Within DFT-r2SCAN, CsNaCd2Sb2 (P-3m1) (-3% uniaxial strain along [1-100]) is found to have an average volume per atom of 33 Å^3/atom. Within HSE03, Hf6N2TiZr (No. 123) (ordered P4/mmm structure with 33% unlike-atom pairs) is found to have a calculated band gap Eg of 0.0 eV. AlBiMg2O6 (No. 146) was studied in vdW-DF2, where its calculated band gap Eg equals 1.9 eV. C38H22 (P21/c) (at 1 GPa) was studied in non-SCC DFTB+LJ (tight binding), where its calculated band gap Eg equals 1.7 eV.